Simulation summary

According to r²SCAN, Ag2HgSiTe4 [No. 121] has an enthalpy of formation of -0.14 eV per atom.
At the GGA-PBEsol level, LaB12Si [No. 123] shows an enthalpy of formation of -0.03 eV per atom.
According to MACE-MPA-0 (machine-learned potential), NbSi7C8 [No. 156] has an enthalpy of formation of -0.19 eV per atom.
According to GGA-PBE, HfWO4 [No. 7] has an enthalpy of formation of -2.52 eV per atom.
At the PET-OMAD-S (machine-learned potential) level, Ta3Al5 [No. 47] shows an enthalpy of formation of -0.24 eV per atom.
At the MACE-MPA-0 (machine-learned potential) level, BaRu2Bi2 [No. 139] shows an enthalpy of formation of -0.09 eV per atom.
At the r²SCAN level, a 2D sheet of Cr2Te2P (remark: not the ground state) shows an enthalpy of formation of -0.36 eV per atom.
According to MACE-MPA-0 (machine-learned potential), MgGeO3 [R32] has an enthalpy of formation of -2.22 eV per atom. Measurements on MgGeO3 (phase not stated) find a formation enthalpy of -2.5046 eV/atom (298 K).
According to revPBE, SnCdSSe [No. 25] has an enthalpy of formation of -0.40 eV per atom.
According to GGA-PBEsol, CoPd2Si6 [No. 164] has an enthalpy of formation of -0.39 eV per atom.
At the MACE-MPA-0 (machine-learned potential) level, CoNiIn2 [No. 123] shows an enthalpy of formation of 0.01 eV per atom.
At the revTPSS level, TiSi3Ge4 [No. 215] shows an enthalpy of formation of 0.26 eV per atom.
According to PET-OMAD-S (machine-learned potential), Hg2Mg2S3Se [P3m1] has an enthalpy of formation of -0.78 eV per atom.
According to GGA-PBE, W2MoS9 [Cmmm] (remark: doubtful: it includes the strain energy of another functional's geometry) has an enthalpy of formation of -0.04 eV per atom.
According to PET-OMat-S (machine-learned potential), TiMoAl6 [No. 12] has an enthalpy of formation of -0.36 eV per atom.
At the RPBE level, CoAl [No. 166] shows an enthalpy of formation of -0.23 eV per atom. In experiments on CoAl (Pm-3m), the formation enthalpy is -108 kJ/mol.
At the SevenNet-l3i5 (machine-learned potential) level, GaSbTe3 [Immm] shows an enthalpy of formation of -0.10 eV per atom.
At the GGA-PBE level, Ti2CrCo3 [No. 194] shows an enthalpy of formation of -0.29 eV per atom.
According to RPBE, Mo2C [No. 227] (remark: doubtful: it includes the strain energy of another functional's geometry) has an enthalpy of formation of -0.11 eV per atom. In experiments on Mo2C (cph metal sublattice), the formation enthalpy is -46 kJ/mol (298 K).
At the GGA-PBEsol level, Mn2Fe4CdGe [No. 166] (remark: doubtful: it includes the strain energy of another functional's geometry) shows an enthalpy of formation of 0.21 eV per atom.
According to GGA-PBEsol, LaSn2 [Cmce] has an enthalpy of formation of -0.58 eV per atom.
According to SCAN, β-CrPO4 (remark: not the ground state; doubtful: it includes the strain energy of another functional's geometry) has an enthalpy of formation of -2.55 eV per atom.
According to r²SCAN, Hf2ZrSiO8 [No. 160] has an enthalpy of formation of -3.17 eV per atom.
According to GGA-PBE, Ca2ZrSnO6 [No. 123] has an enthalpy of formation of -2.61 eV per atom.